DFT results

DFT (PBEsol) predicts that diindium selenide (In2Se) (space group No. 164) has an atomic volume of 26.2 A^3/atom.
r2SCAN meta-GGA predicts that ZrIrCoAl (space group F-43m) (-1.2% biaxial strain in the (001) plane) (remark: without LO-TO splitting) has an ω_max(Γ) of 297 cm⁻¹.
DFT (PBEsol) gives GeMoCSn (space group No. 115) an atomic volume of 18.7 A^3/atom.
DFT-LDA predicts that Al2Zn4Ba2SiGe (space group No. 38) (-2.25% uniaxial strain parallel to [001]) has an atomic volume of 20.1 A^3/atom.